DFT-LDA predicts that In substituting for Mg (site 1 of 3) in Mg5YAg6 (space group P2/m) (10% In) has a density of states within about 0.4 eV of the Fermi level of 0.343 states/eV per atom. HSE predicts that YScRh2Te2 (space group P-4m2) has a volume of 21.5 Å³/atom.